DFT results

Task: estimate the r2SCAN result for CdHg3Se4 [Pm-3m, cubic] (remark: doubtful: the cell and its end members may not have kept one structure).
Answer: mixing energy relative to CdSe and HgSe in the Fm-3m structure 4.761 meV atom⁻¹

Task: estimate the vdW-DF-cx result for CdHgSe2 [P4/mmm, tetragonal] (remark: doubtful).
Answer: mixing energy relative to CdSe and HgSe in the Fm-3m structure 4.190 meV atom⁻¹